First-principles data

Task: estimate the HISS result for the O vacancy in periclase (magnesium oxide) (M_tot = 0 μ_B at q = +2, M_tot = 1 μ_B at q = +1) (remark: this method missed its lab check).
Answer: transition level ε(+/2+) measured from the VBM 3.21 eV and transition level ε(+/2+) measured down from the CBM 4.60 eV

Task: estimate the DD-r2SCAN result for Ni on Zr's site in monoclinic ZrO2 (P21/c) (net spin 1 μB at charge -1 and 2 μB at charge -2).
Answer: transition level ε(2-/-) measured from the VBM 1.57 eV and transition level ε(2-/-) measured down from the CBM 4.44 eV